Calculated properties

[r²SCAN+rVV10] rearranged fluorinated monoclinic HfO2(-111) with surface F, after 2-for-1 replacement of oxygen by fluorine (1.5 O replaced per nm²), cell area 1.31 nm² (remark: a rebuilt layer, which a real surface needn't reach; from a provisional projection): mean ICOHP for F-Hf pairs where the added F binds to 2 Hf = -3.94 eV, ICOBI_avg (F–Hf) for added F with 2 F–Hf bonds = 0.40